{"formula": "rock-salt ScS", "sg": "Fm-3m", "xc": "the RPA on two polymorphs (on r2SCAN's orbitals)", "ΔE_RPA (this structure minus the other) [meV atom⁻¹]": 10}